First-principles data

Formula; Method; Shortest interfacial Zn–Co bond, adsorbate Zn to surface Co [angstrom]; Intramolecular Zn–Cl bond length of the adsorbed species [angstrom]
ZnCl adsorbed on Co(0001); rev-vdW-DF2; 2.51; 2.12